crystal; space group; case; functional; remark; result
W(110) with 3.5 Cl per nm² on its terrace; -; etch step *WCl + *Cl → WCl2(g) (the W is an adatom, and takes Cl from the terrace), 1.13 nm² cell; RPBE//r2SCAN+rVV10; not checked against measurements; "E_a 0.87 eV; activation energy of the reverse reaction, measured from the adsorbed products 0.82 eV"
dissociative ionization of gaseous Ir(CO)(NH3) by electron impact to give Ir(NH3) + CO⁺ + 2 e⁻; -; -; r2SCAN-D4//ωB97X-D3(BJ); not checked against measurements; 0 K thermochemical threshold energy 17.74 eV
wurtzite zinc monoxide; P6_3mc; phosphorus interstitial defect; r2SCAN with HSE06 band edges; "a lower state may be missing; an unsure finite-size correction; the host's gap may be too narrow; the carriers probably lie mostly on the host's atoms; the guest may have taken a host atom's site"; "(4+/5+) defect level above the top of the valence band 1.95 eV; (4+/5+) defect level below the bottom of the conduction band 0.59 eV; (+/4+) defect level above the top of the valence band 2.06 eV; (+/4+) defect level below the bottom of the conduction band 0.48 eV"
α-cristobalite SiO2(101) with a surface fluorine density of 4.9 nm⁻²; -; "etch step (*O)SiF3 + CF4(g) → *OCF3 + SiF4(g) (CF4 breaking the last Si-O back bond; once the site has reacted with 2 HF), A_cell = 1.63 nm²"; transition-state theory on rev-vdW-DF2//r2SCAN+rVV10; r2SCAN+rVV10 missed its lab check on barriers; "log10 of the reaction rate per free site in s⁻¹ from the gas phase at 1 Torr and 25 °C -56.1; log10 of the reaction rate per free site in s⁻¹ from the gas phase at 1 Torr and 250 °C -31.5; log10 of the reaction rate per free site in s⁻¹ from the gas phase at 1 Torr and 600 °C -18.3; log₁₀[k(25 °C)/s⁻¹] for reaction from the adsorbed complex -47.0"
gaseous Ge(O)H2; -; name: dihydridooxogermanium; ωB97M-V//ωB97X-D3(BJ); the ion is at best metastable; energy of the relaxed cation relative to the cation at the neutral geometry -0.28 eV
sphalerite-type AlN with Ca and V occupying 16.7% and 8.33% of the cation sublattice, respectively; -; σ = 0, single SQS configuration, Al36Ca8V4N48; HSE06 on r2SCAN+rVV10 geometries; "not checked against measurements; a structure has almost no gap, so the k-mesh may be too coarse"; energy difference from the wurtzite phase, E − E_wurtzite 116.2 meV per formula unit
gas-phase reaction SnH3Me → SnH3 + Me; -; -; a collision-limit estimate on CCSD(T)//PBE0-D3(BJ); not checked against measurements; "upper limit of log10 k∞ (k∞ in s⁻¹) at 200 °C -13.9; upper limit of log10 k∞ (k∞ in s⁻¹) at 300 °C -8.3; upper limit of log10 k∞ (k∞ in s⁻¹) at 400 °C -4.5"
Cd-doped zinc-blende ZnO (33.3% of cations replaced); -; σ = 0, single SQS configuration, Zn32Cd16O48; r2SCAN+rVV10; -; "average Bader charge of Zn 1.28 e; average Bader charge of Cd 1.20 e; average Bader charge of O -1.25 e"
hafnium(IV) silicate (HfSiO4); I4_1/amd; pair made of a hydrogen interstitial defect and a hydrogen interstitial defect, ground-state configuration in each charge state; DD-r2SCAN; not checked against measurements; "V_rel (q = -2, E_F = VBM) 4.5 Å³; charge-state -2 relaxation volume, Fermi level pinned to the conduction band edge -3.3 Å³; dE_f/dε_∥ ((001) biaxial strain, tension positive, charge state -2, E_F = E_VBM) 45 meV/%; rate of change of formation energy with axial tensile strain, stress applied along [100] only, charge -2, electron chemical potential at the valence band maximum 21 meV/%"
orthorhombic molybdenum hemicarbide; -; r2SCAN cell and atomic positions, with b > c > a; LAK; -; average carrier speed at the Fermi level 4.72 ×10⁵ m/s
gaseous SeF3; -; name: selenium trifluoride; ωB97X-D3(BJ); -; "smallest selenium–fluorine internuclear separation (central atom to ligand) 1.705 angstrom; longest Se–F distance from the central atom to a ligand 1.793 angstrom; smallest F–Se–F valence angle 86 degrees; ∠(F–Se–F)_max 164 degrees"
gaseous InS; -; name: indium monosulfide; ωB97M-V//ωB97X-D3(BJ); -; "S(3p) character of the attached electron's orbital at the anion's equilibrium geometry 51 %; In(5s) character of the attached electron's orbital at the anion's equilibrium geometry 22 %; In(5p) character of the attached electron's orbital at the anion's equilibrium geometry 20 %; fraction of the relaxed anion's excess-electron orbital outside the occupied free-atom shells 7 %; RMS orbital radius of the additional electron in the relaxed negative ion 2.2 angstrom"
SiBr4/NiSi(010), clean surface, Pnma setting (b shortest); -; undissociated, 0.89 molecules/nm²; r2SCAN+rVV10; "the thin slab distorts; the surface is metastable, as it has a lower form; at best metastable, as a reacted form is lower in r2SCAN+rVV10"; "substrate deformation energy E_def,sub 0.08 eV; adsorbate distortion energy 0.02 eV; ΔE_int of the deformed adsorbate and slab -0.91 eV; change in nonlocal dispersion energy on adsorption -0.48 eV; change in zero-point energy upon adsorption 0.01 eV; maximum adsorbate vibrational wavenumber (harmonic approximation) 493 cm-1"
SiCl4 adsorbed on hydroxylated monoclinic HfO2(-111), with 2.3 terminal OH, 2.3 bridging OH and 2.3 H2O per nm²; -; coverage 0.76 per nm², reacted: split into SiCl3 (on Hf and O) and Cl (unbound), 1 Si-Cl bond opened; r2SCAN+rVV10; "not checked against measurements; other products may be lower"; E_ads for reactive adsorption from the gas phase (negative if exothermic) -2.53 eV
gaseous ZrCl(OEt); -; name: chloro(ethoxo)zirconium; ωB97M-V//ωB97X-D3(BJ); "not checked against measurements; a ground state's spin is unsure; not a one-electron transition, so may not be a spectrum's first strong band"; vertical IP 6.61 eV
W at the [1-100](11-22) STGB in hcp Ru (tilt axis [1-100], boundary plane (11-22)); -; Γ = 1/0.95 atoms/nm²; RPBE; only its sign in r2SCAN was checked against measurements; Rice-Wang ΔW_sep per solute, most favorable free-surface site on either side of the fracture (< 0 embrittling) -0.14 eV